| Formula | Symmetry | System | Method | Remark | Result |
|---|---|---|---|---|---|
| cubic chromium nitride | - | (001) facet, t<sub>film</sub> = 4.1 Å | PBEsol+DMFT | not the ground state | maximum dynamically screened moment of a d shell in the paramagnetic state 1.400 μ_B; largest instantaneous d-shell magnetic moment 2.271 μ_B; mass enhancement m*/m 3.370 |
| Hf4Bi2SbP | P-3m1 | Ag substituting for Sb, 1 in 4 | r²SCAN | - | DOS near E<sub>F</sub> (about ±0.4 eV) 0.417 states/eV per atom |
| La<sub>2</sub>CuZn<sub>4</sub>Al<sub>3</sub> | No. 115 | neutral V<sub>Zn</sub> (site 2 of 3), 30-atom supercell, referenced to the pure elements | GGA-PBEsol | - | formation enthalpy 1.22 eV |
| AlB2-type BaGa<sub>2</sub> | - | (11-20) facet, t<sub>film</sub> = 17.5 Å | TM | - | DOS near E<sub>F</sub> (about ±0.2 eV) 0.819 states/eV per atom |